DFT results

Q: What does DFT (r2SCAN) give for oxygen-vacancy–nitrogen complex near the interface of an amorphous SiO2 film on amorphous InGaZnO4 (d_int = 0.8 Å (in a-InGaZnO4, from interface #1)) (remark: one site in one model; one charge is only metastable; the glass itself may hold the carrier; includes a wider rearrangement of the stack; an unsure charge correction; the same calculation in HSE06 missed its lab check)?
A: The +5/+4 CTL referenced to the VBM of amorphous InGaZnO4 is 2.01 eV.

Q: What does hybrid DFT (HSE06) give for substitutional Al on an Ga site with added F near the amorphous HfO2/amorphous InGaZnO4 interface (d_int = 1.0 Å (in a-InGaZnO4, from interface #1)) (remark: one site in one model; a metastable level; the glass itself may hold the carrier; the passivant doesn't stay bonded at the defect; includes a wider rearrangement of the stack; this method missed its lab check)?
A: The 0/-1 CTL referenced to the VBM of amorphous InGaZnO4 is 1.71 eV.

Q: What does DFT (r2SCAN) give for C on O's site with added F near the interface of amorphous Al2O3 on amorphous InGaZnO4 (1.2 Å into the amorphous InGaZnO4 from interface 1) (remark: one site in one model; one charge is only metastable; the glass itself may hold the carrier; the defect moves or rebonds away from this site; includes a wider rearrangement of the stack; its depth differs with its charge; the same calculation in HSE06 missed its lab check)?
A: The +1/0 CTL referenced to the VBM of amorphous InGaZnO4 is 1.85 eV.